Simulation summary

cotunnite-type magnesium hydride by WC -> computed VBM–CBM gap 1.73 eV
WMo2ReS8 (space group P-6m2) by PW91 (remark: doubtful: it includes the strain energy of another functional's geometry) -> E_form -0.86 eV per atom
CoNi2Ag3 (space group Cm) by r2SCAN -> total magnetic moment per atom 0.47 μ_B/atom
SnSiS (space group P4/nmm) by PBEsol -> D(E) averaged from about 0.2 eV below to about 0.2 eV above EF 0.262 states/eV per atom
MoSiC2 (space group P3m1) by r2SCAN+SOC -> E_form 0.21 eV per atom
rhombohedral scandium fluoride (space group R-3c, No. 167) by PBE+D2 -> computed lowest direct bandgap 6.251 eV
TiNbRu4Al2 (space group P4/mmm, No. 123), +1% biaxial strain parallel to (001) by r2SCAN -> D(E) averaged from about 0.2 eV below to about 0.2 eV above EF 0.616 states/eV per atom, strain energy 3.513 meV atom⁻¹, mean in-plane normal stress in the tension-positive convention 4.150 GPa
BaReO3 (space group P63mc), -1% biaxial strain in the (0001) plane by PBEsol -> mean atomic volume 15.0 A^3/atom
GeSi5 (space group Imm2, No. 44) by PET-OMat-S (machine-learned potential) (remark: without LO-TO splitting) -> highest phonon wavenumber at q = 0 (without LO–TO splitting) 496 1/cm
trigonal selenium (space group P3221, No. 154), +0.8% biaxial strain parallel to (10-10) by PBE+D3(BJ) (remark: doubtful: the result may have an error that comes from the set-up or the analysis) -> average nearest-neighbor distance ⟨dNN⟩ 2.446 Å
ordered Mg0.5Zn0.5O (space group P-6m2, No. 187) by PBE -> mean atomic volume 11.6 A^3/atom
ZnPb4Se4S4 (space group R3m, No. 160) by PBE+D3(BJ) (remark: doubtful: it includes the strain energy of another functional's geometry) -> E_form -0.19 eV per atom
Mg3Cu3As4 (space group P-43m, No. 215) by PET-OMAD-S (machine-learned potential) -> E_form -0.13 eV per atom
tetragonal zirconium dioxide, +2% axial strain along [110] at fixed cross-section by HSE06@PBE -> computed lowest direct bandgap 6.020 eV; vs observed: ZrO2 (tetragonal, P42/nmc): smallest direct gap 5.87 eV (film, nanostructure, 5 nm layers in Al2O3 nanolaminate, Al2O3 absorption subtracted, optical transmission and reflection)
PbCo2CO (space group Fmmm, No. 69), constrained to the BaCo2CO lattice by RPBE -> computed VBM–CBM gap 0.00 eV
SrCdO2 (space group P4/mmm), on the lattice of SrCaO2 by PBEsol -> average nearest-neighbor distance ⟨dNN⟩ 2.485 Å, average Cd-site bond length (6 nearest neighbors) 2.487 Å